[GGA-PBE] La3SeS2 (Immm, No. 71): cell volume per atom = 26 Å³ per atom